Computed values

## Ca3MgS4 (Cmmm, orthorhombic)
mBJ results
calculated E_g (direct): 3.536 eV

## Sc5Ga3N8 (P2/m)
PET-OMat-S (machine-learned potential) results
formation energy from the elements: -1.21 eV atom⁻¹

## Cd3Zn3SeTe5 (P3m1)
DFT (PBEsol) results
volume per atom: 29.8 Å³/atom

## RbCuWO4 (I-4, tetragonal), +3% biaxial strain in the (001) plane
HSE06 hybrid DFT results
lattice strain Δd/d_0 of the (001) planes: -2.405 %

## GdSbO4 (P2/c, monoclinic)
HSE06 hybrid DFT results
calculated band gap: 3.94 eV

## Co3Ni8 (C2/m, monoclinic)
DFT (PBEsol) results
mean density of states in a window of roughly ±0.4 eV centred on E_F: 1.237 states/eV per atom
DOS spin polarization near E_F: -70.73 %
maximum local spin moment: 1.784 Bohr magnetons

## C10H12O8 (P-1), at 1.5 GPa
MGGAC results
remark: doubtful
harmonic mean of the directional hole effective masses: 4.944 m₀

## D022 VPd3
LDA+SOC results
mean density of states in a window of roughly ±0.2 eV centred on E_F: 0.915 states/eV per atom
maximum local spin moment: 0.022 Bohr magnetons

## Ba2AlSnP (P21/m, monoclinic)
SevenNet-0 (machine-learned potential) results
K_0: 28 GPa

## HfFeH (Pmma, orthorhombic)
r2SCAN meta-GGA results
magnetization M: 0.33 Bohr magnetons per atom

## HgAg4As2 (R-3m, rhombohedral)
LAK results
mean density of states in a window of roughly ±0.2 eV centred on E_F: 0.301 states/eV per atom

## Pb3Si3N8 (P-6, hexagonal), +0.8% biaxial strain in the (0001) plane
WC results
calculated band gap: 0.17 eV

## ZrRuFePb (F-43m, cubic)
optPBE-vdW results
mean density of states in a window of roughly ±0.2 eV centred on E_F: 0.286 states/eV per atom
Fermi-surface average of v_F: 1.960 10⁵ m/s
Hill-averaged shear modulus G_H: 75.65 GPa
polycrystalline Young's modulus (Hill): 196.5 GPa
C11: 260.9 GPa
C12: 113.8 GPa

## TiZr2S5Se (Cm, monoclinic)
r2SCAN+D3(BJ) results
volume per atom: 22.0 Å³/atom

## Sn4HgSe2Te3 (R3m, rhombohedral)
AM05 results
mean density of states in a window of roughly ±0.2 eV centred on E_F: 0.091 states/eV per atom

## L12 titanium trialuminide, -1% uniaxial strain along [110]
PET-MAD-S 1.6 (machine-learned potential) results
volume per atom: 15.4 Å³/atom